An H atom (neighbours In at 1.80 Å (which has 5 O), In at 2.29 Å (4 O); nearest O at 2.74 and 2.77 Å) at an O vacancy holding one H (charge -1; as H on metal; the missing O was bonded to 4 In; nearest metals In at 1.9 Å, In at 1.9 Å, In at 2.2 Å, In at 2.7 Å and In at 3.9 Å) in amorphous In-Ga-Zn oxide (In:Ga:Zn = 4:1:1) was studied in HSE06 on r²SCAN geometries (remark: such values missed their lab check, which had only other elements; a learned potential made the glass; it may ionize in a larger cell; metals trap two of the electrons, and in HSE06 such forms are almost never as stable as charge +1), where its NQCC C_Q for ²H equals 0.049 MHz and its asymmetry η<sub>Q</sub> of the quadrupole coupling tensor equals 0.22.

Within PBEsol on HSE06 geometries, a Zr–vacancy defect pair (Zr<sub>Al</sub>–V<sub>Al</sub>) in wurtzite AlN (#186) (charge +1, spin 3/2, about Cs symmetry, nucleus: Al with 4 N at 1.87 to 1.88 Å, 1.87 Å from the atom with the most spin, mean of 2 alike) (remark: the ground state is unsure) is found to have an integrated spin magnetization in the atom's Voronoi volume of 0.002 electrons.

Within rev-vdW-DF2//r²SCAN+rVV10, the reaction SiH4(g) + H* → SiH3* + H2(g) (exchange with a surface group; the molecule's Si atom gives one of its own H atoms to the leaving group, and takes the surface's) at a surface N adatom on H-covered InN(0001)-2×2 with N adatoms (1.30 nm² cell) (remark: not checked against measurements; a higher saddle may lie on the way) is found to have an activation energy from an intermediate of 3.34 eV, a saddle-point energy relative to the separated reactants of 2.03 eV and a reverse activation energy from the adsorbed products of 2.35 eV.

the elementary step cod* + O* → cyclo[CH<sub>2</sub>CH<sub>2</sub>CHCHCH<sub>2</sub>CHCHCH]* + OH* on the Ir(100) surface (cod: 1,5-cyclooctadiene) was studied in rev-vdW-DF2 (remark: not checked against measurements), where its ΔE of reaction with adsorbates at infinite separation equals -0.73 eV.

the aqueous cleavage of the Si-C bond of SiF3-CH2SiH3 (a cluster model of SiC or SiCO) by water (helped by ethylenediamine) (3 further explicit waters, etchant at 1 mol/L, an alternative to the lowest path found, associative path) was studied in r²SCAN-D4/SMD//B3LYP-D4 (remark: this method missed its lab check), where its activation free energy at 25 °C (largest rise from the reactants or any earlier minimum) equals 124.0 kJ/mol.

Within r2SCAN, a free-standing (110) nanofilm (thickness 1.89 nm) of HfSi<sub>2</sub> (#63) (32 atomic layers, both faces Si-terminated and cut 0.38 Å above the next Si layer, 300 K, current along [001], by projection on atomic spheres) is found to have a ballistic conductance projected onto layer 13 from the top (Si), normalised to the total of 1.0 %, a ballistic conductance projected onto layer 14 from the top (Si), normalised to the total of 1.1 %, a ballistic conductance projected onto layer 15 from the top (Si), normalised to the total of 1.0 % and a ballistic conductance projected onto layer 16 from the top (Hf), normalised to the total of 4.9 %.

Within DD-r²SCAN, a Ti–C defect pair (Ti<sub>Si</sub>–C<sub>i</sub>) in 4H-SiC (in its lowest form at each charge) (remark: not checked against measurements) is found to have a lowest eigenvalue of the elastic dipole tensor in charge state -1, with the Fermi level at the VBM (positive for lattice expansion) of 13.7 eV, a middle eigenvalue of the elastic dipole tensor, charge state -1, E<sub>F</sub> at the valence band maximum (positive for lattice expansion) of 20.0 eV and a highest elastic dipole principal value for the defect with charge -1, Fermi level at the top of the valence band (expansion positive) of 42.5 eV.

Within LAK on r²SCAN geometries, a Ga atom (bonded to 4 O; 3.07 Å from the defect) at interstitial H (charge -1; as H on metal; nearest metals Zn at 1.6 Å, Zn at 1.8 Å, Ga at 3.1 Å, Ga at 3.1 Å and Zn at 3.3 Å) in amorphous gallium zinc oxide with an atomic Ga:Zn ratio of 1:1 (remark: such values missed their lab check; a learned potential made the glass; usually not the lowest form at this charge; the sign means little, as η is near 1) is found to have a ⁷¹Ga NMR quadrupolar coupling parameter C_Q of 15.7 MHz.

Within r2SCAN, GaN (space group P6_3mc) doped with 6.1×10²⁰ cm⁻³ of Zr replacing 1.39% of the Ga atoms (periodic array of neutral dopants, at the undoped r2SCAN lattice, no spin-orbit coupling) (remark: not checked against measurements) is found to have an energy shift of the top of the valence band on doping, with the cores of the host atoms lined up of -0.046 eV, a remaining spectral weight at the top of the valence band of 97 %, a Zr character of the VBM of 0.1 %, a doping-induced conduction band edge shift (aligned at the host cores) of -0.006 eV, a conduction-band-edge spectral weight after doping of 98 % and a Zr contribution to the conduction band minimum of 0.3 %.

Within r²SCAN ΔSCF on r²SCAN+rVV10 geometries, a surface Ta atom (bonded to H and 10 Ta, and to C and Si of the adsorbate; 0.2 Å above the adsorbate-free surface's top heavy atom; one of 2 alike) beside reacted SiMe3Cl (split into C3H9Si (on Ta) and Cl (on Ta)) on clean Ta(110) (coverage 0.81 per nm²) (remark: its lab check passed, but had no case like this; other products may be lower) is found to have a Ta 4f7/2 BE (vs. E<sub>F</sub>, one-point calibration to experiment) of 22.09 eV, a Ta 4f7/2 binding energy shift relative to the substrate peak of 0.52 eV, a ΔBE_initial(Ta 4f7/2) vs. substrate peak of 0.61 eV and a final-state component of the Ta 4f7/2 CLS (referenced to the substrate line) of -0.09 eV.

F on O's site in a stack of monoclinic HfO2(010) between TiN(001) electrodes with 7.5 more O per nm² (4.5 Å from the electrode's outer plane at interface 1, in the monoclinic HfO2, at a site bonded to 3 Hf, 9.4×10¹³ per cm²) was studied in HSE06 (remark: one site in one model; includes a wider rearrangement of the stack; not checked against measurements), where its defect formation energy for electrons exchanged with the electrode Fermi level, with respect to F<sub>2</sub> and O<sub>2</sub> molecules equals -0.40 eV.

Within ωB97M-V/SMD//B3LYP-D4, the first transition state in the aqueous cleavage of the Si-O bond of Si(NH2)2(OH)-OSiH3 (a cluster model of silicon oxynitride) by F⁻ with NH4⁺ (3 further explicit waters, etchant at 1 mol/L, its parts already together, associative path; at this point: Si-O forms and H transfer) is found to have a WBI of the Si–O bond to the leaving group of 0.74, an IAO atomic charge at the Si centre of 1.86 e, an intrinsic atomic orbital (IAO) charge of the departing oxygen of -1.01 e and a Si-O Wiberg bond order (forming bond) of 0.06.

the reaction CH3CH(CH2)NCHCNC(CH3)CH3* → CH3CH(CH)NCHCNC(CH3)CH3* + H* on Co/Si-terminated CoSi2(110) was studied in rev-vdW-DF2 (remark: not checked against measurements), where its ΔE of reaction with adsorbates at infinite separation equals 0.11 eV.

A Si–Ti defect pair (Si<sub>Hf</sub>–Ti<sub>Hf</sub>) in HfO<sub>2</sub> (#29) (charge +1, spin 1/2, about C1 symmetry, nucleus: Hf with 7 O at 2.08 to 2.25 Å, 3.64 Å from the atom with the most spin) was studied in HSE06 (remark: a lower, rearranged state exists; the electron may be partly the host's own), where its integrated spin magnetization in the atom's Voronoi volume equals -0.001 electrons and its d-orbital spin population in the atom's PAW sphere equals -0.001 electrons.

Within HSE06 on r²SCAN geometries, an O atom (bonded to 1 In, 1 Ga and 1 Zn; 3.05 Å from the defect) at an O vacancy (charge 0; the missing O was bonded to 2 In and 2 Zn; nearest metals In at 1.9 Å, In at 1.9 Å, Zn at 2.2 Å, Zn at 2.3 Å and Ga at 3.4 Å) in amorphous InGaZnO<sub>4</sub> quenched at 3 K/ps (remark: such values missed their lab check; a learned potential made the glass) is found to have an oxygen-17 quadrupolar coupling C_Q of 4.88 MHz.

Within rev-vdW-DF2, an ordered monolayer of the carboxylic acid C5H10O2 (R-COOH → RCOO* + H*, R = butyl, H* on a surface anion) on bare β-Ga2O3(010) (4.37 molecules per nm², 3 per cell) (remark: this kind of calculation missed its lab check) is found to have a SAM thickness (uncoated surface's top atom to molecules' top atom, H atoms excluded) of 6.0 Å.

Within r²SCAN+rVV10, Tb-substituted m-phase ZrO<sub>2</sub> (P21/c) with a Tb cation fraction of 18.8% and a compensating O-vacancy fraction of 4.69% (stress-free, one quasi-random Zr26Tb6O61 cell) (remark: not checked against measurements) is found to have a one third of the trace of the optical dielectric tensor of 4.66.

An O atom (bonded to 2 Ga at 1.81 to 1.91 Å and 1 Zn at 1.94 Å; 2.7 Å from the defect's centre; 2.3 Å into the amorphous In3GaZn2O8 from the interface) at an O vacancy with added NH (charge +3; spin moment 1 μB; 1.0 Å into the amorphous In3GaZn2O8 from the interface) in a stack of all-amorphous Al<sub>2</sub>O<sub>3</sub>-on-In<sub>3</sub>GaZn<sub>2</sub>O<sub>8</sub> stack was studied in HSE06 (remark: one small model of the interface; includes a wider rearrangement of the stack; atoms move off their sites), where its ground-state intrinsic atomic orbital (IAO) charge on the oxygen atom equals -0.91 e.

Within PBEsol, the band of the skeletal bend at Mo bonded to three N and Si (mixed with the motion of the slab's own bonds; the lower in wavenumber of 2 such; one mode per cell) at the reacting site after the step Si-H* + Mo(NtBu)2(NMe2)2 → Si-Mo(NtBu)2(NMe2)* + HNMe2 on Si(100)-(2×1)-H phase with all dimers doubly occupied as H–Si–Si–H (1.2 nm² cell) (remark: not checked against measurements; the product may have lower forms; less sure, as it couples to atoms that were held) is found to have an absolute IR intensity A per cell (E-field perpendicular to the surface) of 0.0 km/mol.

gallium vacancy near the heterointerface of pseudomorphic Al<sub>0.25</sub>Ga<sub>0.75</sub>N grown on GaN(0001) (6.1 Å into the Al0.25Ga0.75N from interface 2, the N face, (000-1), of GaN against Al0.25Ga0.75N, at a site bonded to 4 N) was studied in HSE06 (remark: one site in one model; this method missed its lab check), where its one third of the trace of the 14N hyperfine tensor A, atom with the most spin, charge state -1 equals 17.4 MHz.

aqueous [TiO(C9H7NO)(H2O)4]²⁺ (distorted octahedral, singlet, ligand bound by 1 phenolic O, protonated at ring N; ligand, in any protonation state: 8-hydroxyquinolinate) was studied in B3LYP-D4/C-PCM with no outer waters, where its O–H distance for the bond involving the most positive hydrogen atom equals 0.972 Å, its zero-point vibrational energy (ZPVE) equals 645.6 kJ/mol and its CN_Ti equals 6.

gaseous GaMe2(SiCl3) (name: dimethyl(trichlorosilyl)gallium) was studied in G0W0@ωB97X-D3(BJ)//ωB97X-D3(BJ) (remark: not checked against measurements), where its negative of the energy of occupied level 14 relative to vacuum, counted from the highest, degenerate levels grouped equals 26.1 eV and its negative of the energy of occupied level 15 relative to vacuum, counted from the highest, degenerate levels grouped equals 26.2 eV.

Within r2SCAN, an In atom (bonded to 6 O; to 5 O without the defect; 3.93 Å from the defect) at an O vacancy (charge +2; the missing O was bonded to 3 In and 1 Ga; nearest metals In at 2.4 Å, In at 2.4 Å, Ga at 2.5 Å, In at 2.6 Å and Ga at 3.1 Å) in amorphous indium gallium oxide with an atomic In:Ga ratio of 1:1 (remark: such values missed their lab check, which had only other elements; a learned potential made the glass; includes a lasting rearrangement of the glass) is found to have a ¹¹⁵In quadrupole coupling C_Q (eQV_zz/h) of -281 MHz and an asymmetry η<sub>Q</sub> of the quadrupole coupling tensor of 0.53.

One impact of a neutral 50 eV Ar atom on HF-treated α-cristobalite SiO<sub>2</sub>(101), 4.9 single silanols and 2.5 added HF per nm² (incident along the normal, aimed at a point 0.1 Å from the highest Si atom, on a line that passes 0.65 Å from F 0.4 Å above the top and 0.10 Å from Si 1.1 Å below the top, slab at 0 K, at the moment of the greatest force on the projectile) was studied in r²SCAN+rVV10 on r²SCAN geometries (remark: not checked against measurements; one trajectory, not a mean), where its E<sub>pot</sub> relative to the resting slab plus the isolated projectile equals 14.87 eV.

Ge replacing Ti in anatase TiO<sub>2</sub> (#141) (net spin 1 μB at charge +1 and 0 μB at charge 0) was studied in HISS (remark: such values missed their lab check), where its classical (Franck-Condon) emission energy for radiative electron capture at charge +1 equals 1.58 eV.

Within optB86b-vdW on r²SCAN geometries, Zr dissolved in WN (#221) (rich limits set by the pure elements or spontaneous vacancies, ignoring other compounds) (remark: not checked against measurements; this route is in doubt) is found to have an activation energy for interstitial diffusion at equilibrium under W-rich conditions, referenced to the most stable site of 6.32 eV and an activation energy for interstitial diffusion at equilibrium under N-rich conditions, referenced to the most stable site of 6.72 eV.

Rh diffusion in bulk hcp Ru was studied in RPBE (remark: the same calculation in r2SCAN missed its lab check), where its activation energy for diffusion (including any defect formation energy) equals 4.80 eV.

an extra Ag atom in organosilicate glass (SiCOH) with CH<sub>2</sub> as a quarter of its bridges (charge +1, mean over cells) was studied in PBEsol on r²SCAN geometries (remark: not checked against measurements; the glass is a bond-switching model), where its migration energy barrier to a distance of 10 Å, referenced to the lowest site equals 0.66 eV.

Within r²SCAN+rVV10, Ta replacing Mg in ordered Mg<sub>0.5</sub>Zn<sub>0.5</sub>Se (#115) (an ordered alloy) (remark: the spin is unsure) is found to have a Ta local moment for q = +1 (PAW sphere) of 1.29 μB, a Ta local moment for q = 0 (PAW sphere) of 1.66 μB and a Ta local moment for q = -1 (PAW sphere) of 1.24 μB.

C<sub>2</sub>H<sub>4</sub> adsorbed on single-layer WSe<sub>2</sub> without a substrate (coverage 0.66 per nm², intact) was studied in r²SCAN+rVV10, where its surface distortion energy equals 0.00 eV, its adsorbate deformation energy equals 0.00 eV, its adsorbate-surface interaction energy relative to the deformed fragments equals -0.19 eV, its dispersion component of the adsorption energy from the nonlocal correlation functional equals -0.14 eV, its adsorption ΔZPE equals 0.02 eV and its maximum harmonic frequency of the adsorbate equals 3217 cm⁻¹.

An O atom (neighbours Zn at 1.88 Å (which has 3 O), Zn at 2.05 Å (5 O), In at 2.07 Å (4 O); H at 2.26 Å; 2.26 Å from the defect) at an O vacancy with one H 3.8 Å away (charge -1; as H on metal; the missing O was bonded to 1 Ga and 2 Zn; the metals nearest to the vacant site are In at 1.6 Å, In at 1.8 Å, Zn at 1.9 Å, Zn at 3.5 Å and In at 3.6 Å) in a-In–Ga–Zn–O with cation ratio In:Ga:Zn = 5:1:3 was studied in r2SCAN (remark: such values missed their lab check; a learned potential made the glass; it may ionize in a larger cell; metals trap two of the electrons, and in HSE06 such forms are almost never as stable as charge +1), where its oxygen-17 quadrupolar coupling C_Q equals 4.88 MHz and its asymmetry η<sub>Q</sub> of the quadrupole coupling tensor equals 0.54.

Within r²SCAN with HSE06 band edges, Sb on Mg's site in MgZn3Se4 (P-43m) (an ordered alloy) (remark: a charge may not be stable; an unsure finite-size correction; the host's gap may be too narrow) is found to have a transition level ε(2+/3+) measured from the VBM of 0.05 eV and a transition level ε(2+/3+) measured down from the CBM of 2.59 eV.